Computed values

compound; system; method; shortest bond from adsorbate Co to surface Si [Å]; shortest bond from adsorbate Co to surface Co [Å]; shortest bond from adsorbate N to surface Co [Å]; shortest bond from adsorbate N to surface Si [Å]; longest Co-N bond length within the adsorbate [Å]; longest C-N bond length within the adsorbate [Å]
Co(Me-amd)2 adsorbed on Co/Si-terminated CoSi(100) precovered with 5.1 CH3 per nm²; 1.56 nm² cell, Me-amd: N,N'-dimethylacetamidinate; rev-vdW-DF2; 2.21; 2.46; 1.98; 1.89; 2.15; 1.48